Calculations on a neutral Y vacancy in YRu2GeP (I4mm) (25-atom cell) with DFT (r2SCAN) yield a DOS within ~0.4 eV of EF of 0.409 states/eV per atom.

Calculations on Pd20Ag3Au (I4/mmm) with DFT (r2SCAN) yield a ΔHf of -0.02 eV/atom.

Calculations on intermetallic Ba2Au (I4/mcm, tetragonal) with r²SCAN+rVV10 yield a DOS within ~0.2 eV of EF of 0.939 states/eV per atom.

With DFT (r2SCAN), we obtain for Ag2HgGeTe2S2 (C2, monoclinic) an atomic volume of 27.5 Å³ per atom.

Calculations on the (110) surface of Pt2Pd2Sn (C2/m) (10.2 Å film) with r²SCAN+SOC (remark: doubtful: it includes the strain energy of another functional's geometry) yield a surface energy of 1.75 J/m².

With DFT (r2SCAN), we obtain for Mg incorporated on the In sublattice (MgIn) in intermetallic HfAuIn (P-6m2, hexagonal) (substituted fraction x = 1/12) (remark: doubtful: the cells may differ in a second way, such as a distortion that only some of them made, so their differences needn't come from the stated change) a DOS within ~0.4 eV of EF of 0.457 states/eV per atom.

Experimentally, W (Im-3m) has a shear modulus of 150 GPa, a Young's modulus of 411 GPa (fiber), a C11 of 501 GPa (cubic, single crystal, 293 K), a C12 of 198 GPa (cubic, single crystal, 293 K) and a C44 of 151 GPa (bcc, single crystal, 298 K). With hybrid DFT (HSE06), we obtain for W (Im-3m) a DOS within ~0.4 eV of EF of 0.351 states/eV per atom, a Voigt–Reuss–Hill shear modulus of 151.8 GPa, an isotropic Young's modulus in the Voigt–Reuss–Hill (VRH) scheme of 394.6 GPa, an elastic constant C11 of 535.6 GPa, an elastic constant C12 of 224.1 GPa and an elastic constant C44 of 149.2 GPa.

Calculations on Pb2SeO4F2 (C2/c) with hybrid DFT (HSE06) yield a computed band-gap energy of 4.90 eV.

With r²SCAN+D3(BJ), we obtain for Cd incorporated on the Sb sublattice (CdSb) (site 2 of 2) in CaSb (calcium antimonide) (P-62m, hexagonal) (substituted fraction x = 1/18) (remark: doubtful) an energy of substitution of 1.24 eV.

With GFN1-xTB (tight binding), we obtain for a neutral Ti monovacancy (VTi) (site 3 of 3) in TaTi5O12 (tantalum titanium oxide) (C2/m, monoclinic) (36-atom supercell) a DOS within ~0.4 eV of EF of 0.811 states/eV per atom.

With vdW-DF2, we obtain for a neutral Cu monovacancy (VCu) (next to 8 Al and 3 Pt) in intermetallic PtNiCu2Al6 (P3m1, trigonal) (relative to the pure elements, supercell of 30 atoms) (remark: doubtful: it includes the strain energy of another functional's geometry) a defect formation enthalpy ΔHf of 0.11 eV.

Calculations on ordered BaSe0.6S0.2Te0.2 (Imm2, orthorhombic) with MACE-MPA-0 (machine-learned potential) yield a compression modulus of 38 GPa.

With hybrid DFT (HSE06), we obtain for the (100) facet of Ni7As2Te (I4/mmm, tetragonal) (slab thickness = 7.6 Å) a DOS within ~0.2 eV of EF of 0.389 states/eV per atom.

With DFT (PBEsol), we obtain for Mg3Rh3Ge (magnesium rhodium germanide) (R-3m, rhombohedral) a DOS within ~0.4 eV of EF of 0.225 states/eV per atom.

Calculations on the (10-11) facet of Ca4S3 (calcium sulfide) (R-3m, rhombohedral) (slab thickness = 10.2 Å) with r²SCAN+D3(BJ)-ATM yield a work function φ of 3.77 eV.

Calculations on Hg incorporated on the Al sublattice (HgAl) (3-fold site) in intermetallic IrAl3 (P6_3/mmc, hexagonal) (doped with 4.17% mercury) with DFT (r2SCAN) yield a DOS within ~0.4 eV of EF of 0.168 states/eV per atom.